DFT results

1. HfZr2Ti3N6 [P3m1]: SevenNet-0 (machine-learned potential) K_0 268 GPa
2. In4SbBi3 [Pmma], 50% unlike-species pairs, Pmma ordering: PBE+D3 (remark: doubtful: it includes the strain energy of another functional's geometry) total energy with respect to the Pmma configuration with 25% unlike-atom pairs -2.351 meV atom⁻¹
3. nickel disilicide [Fm-3m]: SevenNet-0 (machine-learned potential) (remark: without LO-TO splitting) highest-frequency Γ mode without LO–TO splitting 308 cm-1
4. MoSSe, freestanding sheet: PBE average electron effective mass 0.52 m_0
5. La4Al3FeO12 [Im-3m]: HSEsol largest single-site spin moment (m_max) 0.937 μB
6. 4H-SiC [P63mc], -2.4% biaxial strain in the (0001) plane: PBEsol strain component in the direction normal to (0001) 0.532 %
7. HfSn2S5Se, freestanding sheet, in-plane ε_xx = ε_yy = -2.4%: PBEsol ionization potential 5.87 eV
8. W3ReSSe7 [P3m1]: PBE+D3(BJ) V/N 19.3 A^3/atom
9. LaAuIn [P-62m]: PBEsol density of electronic states g(E) within roughly 0.2 eV on either side of the Fermi level 0.476 states/eV per atom
10. SiO2 [C2]: PBEsol average electron effective mass 0.59 m_0; vs experiment: SiO2 (amorphous): electron mass 0.5 m_e (film, tunnelling effective mass, thermally grown thin oxide, Fowler-Nordheim tunnelling)
11. YF3 [Pnma], +4.5% biaxial strain in the (001) plane: HSE06@PBE calculated lowest direct band-gap energy E_dir 9.940 eV
12. indium mononitride [P-6m2], optimized from the WC prototype: PBE+D3(BJ) density of electronic states g(E) within roughly 0.2 eV on either side of the Fermi level 0.165 states/eV per atom, mean carrier speed at the Fermi energy 3.950 10⁵ m/s, energy relative to wurtzite 524.4 meV atom⁻¹